crystal & symmetry & theory & remark & heat of formation [eV per atom] & experiment \\
\hline
cubic Y2O3 & Ia-3 & DFT-LDA & doubtful: it includes the strain energy of another functional's geometry & -4.0 & formation enthalpy -1905.3 kJ/mol (298 K) \\
K2Zn2Cr2O7 & No. 34 & PBE+U & - & -1.9 & - \\